DFT results

With PBEsol, we obtain for a two-dimensional crystal of InS a hole mass (harmonic mean over directions) of 0.554 m_e.
Calculations on hexagonal Co2Ge (P63/mmc) with SCAN yield a density of states within about 0.2 eV of the Fermi level of 0.841 states/eV per atom.
With PET-MAD-S 1.6 (machine-learned potential), we obtain for HfZrTiN3 (P3m1) (+2.4% biaxial strain in the (0001) plane, other dimensions held) an energy relative to the unstrained cell of 18.95 meV/atom and a mean in-plane stress, positive in tension of 10.77 GPa.
Calculations on a two-dimensional crystal of HfS2Se6Sn3 (isotropic in-plane strain of -0.75%) with PBEsol yield a calculated band gap of 0.23 eV.